{"formula": "K2CrSe3", "sg": "C2/c", "xc": "r²SCAN+rVV10", "energy above hull (E_hull) [meV atom⁻¹]": 88, "energy of cohesion [eV atom⁻¹]": 3.32, "mass density [g/cm3]": 3.60}
{"formula": "FrFe₂Se₃", "sg": "No. 63", "xc": "r²SCAN+rVV10 shifted to the HSE06 gap", "real part of the refractive index for E ∥ a at 589 nm": 3.10, "refractive index at 589 nm for light polarized along b": 2.60, "refractive index for 589 nm light polarised parallel to the c-axis": 3.22}
{"formula": "Cs₃Ag₂CdCl₉", "sg": "No. 164", "xc": "r²SCAN+rVV10", "wavelength of the reflectance dip [nm]": 520, "reflectivity at the bottom of the spectral dip [%]": 1}
{"formula": "Co₄ZnGe₆", "sg": "No. 121", "xc": "r2SCAN meta-GGA", "mean net atomic charge of Co from Bader analysis [e]": -0.33, "mean net atomic charge of Zn from Bader analysis [e]": 0.49, "mean net atomic charge of Ge from Bader analysis [e]": 0.14}